crystal	case	method	remark	IR band strength lost per cell, taken as that of one line with the same peak amplitude [km/mol]
bare Ir(111) surface	loss peak (mostly the C-H stretch of CH3 bonded to N; the 3rd highest in wavenumber of 3 such) in the infrared difference spectrum (after less before, reacting groups only, field normal to the surface, 20 cm-1 line width) of the step NMe2* + H* → HNMe2 (earlier: HNMe2 dissociates at a bond to H), 1.0 nm² cell	r2SCAN+rVV10	not checked against measurements; the product may have lower forms	4.2
Si0.5Ge0.5(100)-(2×1) with the single dangling bond of every dimer atom passivated by H	loss peak (mostly the Si-H stretch of SiH bonded to two Ge and Si) in the infrared difference spectrum (after less before, reacting groups only, field normal to the surface, 20 cm-1 line width) of the step Si-H* + MoO2Cl2 → Si-MoO2Cl* + HCl, 1.2 nm² cell	r2SCAN+rVV10	not checked against measurements; one random arrangement of the alloy; the product may have lower forms	19
bare Mo(110) surface	loss peak (mostly the antisymmetric deformation of CH3 bonded to N) in the infrared difference spectrum (after less before, reacting groups only, field normal to the surface, 20 cm-1 line width) of the step NMe2* → MeN=CH2* + H* (earlier: NMe2 is adsorbed alone), 1.1 nm² cell	r2SCAN+rVV10	not checked against measurements; the product may have lower forms	7.9
OH-terminated monoclinic ZrO2(-111) (4.5 bridging OH nm⁻²)	loss peak (mostly the O-H stretch of OH bonded to Hf and two Zr) in the infrared difference spectrum (after less before, reacting groups only, field normal to the surface, 20 cm-1 line width) of the step O-H* + O-HfCl3* → (O)2HfCl2* + HCl (earlier: HfCl4 binds at O-H and loses Cl as HCl), 1.3 nm² cell	r2SCAN+rVV10	not checked against measurements; the product may have lower forms	2.8
a-Si3N4 surface model with NH2 and NH terminations (areal densities of 4.3 and 4.3 nm⁻², respectively)	loss peak (mostly the symmetric N-H stretch of NH2 bonded to Si) in the infrared difference spectrum (after less before, reacting groups only, field normal to the surface, 20 cm-1 line width) of the step N-H* + HfCl4 → N-HfCl3* + HCl, 1.2 nm² cell	r2SCAN+rVV10	not checked against measurements; one small patch, and a learned potential made the glass; the product may have lower forms	2.1
amorphous InGaZnO4 surface carrying 6.9 × 10¹⁴ OH/cm²	loss peak (mostly the O-H stretch of OH bonded to Ga) in the infrared difference spectrum (after less before, reacting groups only, field normal to the surface, 20 cm-1 line width) of the step O-SnMe3* + H2O → O-SnMe2(OH)* + CH4 (earlier: SnMe4 binds at O-H and loses Me as CH4), 1.2 nm² cell	r2SCAN+rVV10	not checked against measurements; one small patch, and a learned potential made the glass; the product may have lower forms	5.6